HfZrTiN₃ in #44 by PET-OMat-S (machine-learned potential) -> volume per atom 11.2 Å3/atom
PdNi₃Ge₂Si₂ in #6, +1.6% (100) biaxial strain by PBE+rVV10L (remark: doubtful) -> strain-induced change in total energy 4.842 meV per atom